Simulation summary

Task: estimate the DFT-PBEsol result for rhombohedral As$_{2}$Ga$_{5}$PSb$_{2}$ (11$\bar{2}$0) (space group R3m, rhombohedral) (film 4.1 angstroms in thickness).
Answer: electron affinity 3.84 eV

Q: What does DFT (LDA) give for a sheet of rhombohedral SSeW (space group R3m, rhombohedral) (2-layer slab) (remark: doubtful)?
A: The electron affinity is 3.60 eV.

Task: estimate the PBE+D3(BJ) result for 4H-silicon carbide (10$\bar{1}$0) (space group P6$_{3}$mc, hexagonal) (10.7 Å layer with hydrogen surface passivation).
Answer: electron affinity 2.43 eV

Q: What does DFT-PBE give for zircon-type hafnium orthosilicate (110) (film 7.0 angstroms in thickness)?
A: The electron affinity is 3.53 eV.